Simulation summary

Crystal & Symmetry & Theory & Largest long-lived d-shell local moment in the paramagnetic state [μB] & Largest unscreened (instantaneous) d-shell local moment [μB] & Quasiparticle mass enhancement 1/Z \\
\hline
Ag4Ru5 & I4/mmm & PBEsol+DMFT & 0.213 & 1.610 & 1.224 \\